## Li2MgIn [Fm-3m], (110) surface plane, 7.0 Å thick layer
hybrid DFT (HSE06) results
computed VBM–CBM gap: 0.00 eV

## IrB [P-6m2], (11-20) surface plane, 7.5 Å thick layer
DFT-PBEsol results
computed VBM–CBM gap: 0.00 eV

## Cs2SrZn2S4 [C2/m], (010) surface plane, 8.1 Å thick layer
HISS results
computed VBM–CBM gap: 2.86 eV

## NbSiSb [P4/nmm], (100) surface plane, 9.1 Å thick layer
DFT (r2SCAN) results
computed VBM–CBM gap: 0.00 eV